{"compound": "K2SnAs2", "space_group": "Ibam, no. 72", "method": "r2SCAN+rVV10", "density [g/cm³]": 3.48, "energy above competing phases [meV/atom]": 14, "cohesive energy [eV/atom]": 2.82}
{"compound": "cadmium selenite", "space_group": "Pnma, no. 62", "method": "DFT (r2SCAN)", "bulk modulus [GPa]": 84}